Formula, Case, Theory, Remark, Result
"hydroxylated α-cristobalite SiO2(101) (single silanols, 4.9 OH/nm²)", "Cu atom (in CuH3N2; bonded to N, and to O of the surface) of the adsorbed product of the step O-Cu(hfac)* + N2H4 → O-Cu(NHNH2)* + Hhfac (earlier: Cu(hfac)2 binds at O-H and loses hfac as Hhfac), coverage 0.61 per nm²", PBEsol ΔSCF on r²SCAN+rVV10 geometries, "its lab check passed, but had no case like this; its calibration, in a metal, may not carry over; the product may have lower forms; less sure for a transition metal in a compound", "Cu 2p3/2 core ionization energy (relative to the vacuum level of the surface with no adsorbate, calibrated using one experimental peak) 939.16 eV"
rutile germanium dioxide, "Cu at the Ge position (CuGe), net spin 2 μB at charge -1 and 1 μB at charge -2", DD-r²SCAN + one-dimensional multiphonon theory with HSE06 coupling, "from an extrapolated curve; such values missed their lab check badly, and real capture can be far faster", "direct multiphonon-emission cross section for conduction-band electron capture at room temperature, q = -1 2.9e-19 cm²"